Calculated properties

clean Si(001)-(2×1) surface, band of the Si-P stretch of PH2 bonded to Si (mixed with the motion of the slab's own bonds; one mode per cell) at the reacting site after the step PH3(g) → PH2* + H* (at the two atoms of one dimer (bare Si and bare Si)), 2.4 nm² cell by r2SCAN+rVV10 (remark: not checked against measurements; this method's intensities are noisy on Si and Ge, and weak ones by twofold or more; the product may have lower forms) => infrared intensity I⊥ (per cell, field perpendicular to the surface plane) 2.1 km/mol